Simulation summary

[revPBE] MgHgZn2S4 in P3m1, (11-20) facet, 9.8 Å thick layer: electron affinity = 3.90 eV
[LAK] Mg5ZnO6, slab cut parallel to the (100) plane, t ≈ 13 Å, outermost Mg atoms replaced with Sn: electron affinity = 3.05 eV